Formula & Symmetry & Case & Theory & Remark & Result \\
\hline
trigonal Al$_{5}$CuTi$_{4}$ & P3m1 & neutral Ti vacancy (V$_{Ti}$) (site 4 of 4), pure-element reservoirs, 40-atom supercell & PBEsol & - & defect formation enthalpy ΔH$_{f}$ 2.50 eV \\
AuCu3Al2 & I41/amd & (001) surface, 11.5 Å film & HSE12s & doubtful & electronic density of states near the Fermi level (within about 0.2 eV) 0.322 states/eV per atom \\